First-principles data

We ran r2SCAN+rVV10 on the band of the bend of CH bonded to two C and Hf (the 5th highest in wavenumber of 5 such; 3 modes per cell) at the reacting site before the step O-H* + O-Hf(C5H5)(NMe2)2* → (O)2Hf(C5H5)(NMe2)* + HNMe2 (earlier: HfCp(NMe2)3 binds at O-H and loses NMe2 as HNMe2) on a-SiO<sub>2</sub> with 4.1 surface OH sites per nm² (1.5 nm² cell) (remark: not checked against measurements; one small patch, and a learned potential made the glass) and found that its infrared intensity (per cell, field normal to the surface) is 82 km/mol. When HfWSi (Pnma) (r2SCAN structure, axes b < a < c) is calculated with LAK + Boltzmann transport with a constant relaxation time (remark: the same calculation in r2SCAN missed its lab check on Hall coefficients for a constant mean free path; a component's sign depends on the scattering that is assumed), the ordinary weak-field Hall coefficient at 295 K (negative if electron-like) (field along a) is -1.27 ×10⁻¹⁰ m³/C, the ordinary weak-field Hall coefficient at 295 K (negative if electron-like) (field along b) is -6.87 ×10⁻¹⁰ m³/C, the ordinary weak-field Hall coefficient at 295 K (negative if electron-like) (field along c) is 1.06 ×10⁻¹⁰ m³/C and the ordinary weak-field Hall coefficient at 295 K (negative if electron-like) (averaged over directions) is -2.36 ×10⁻¹⁰ m³/C.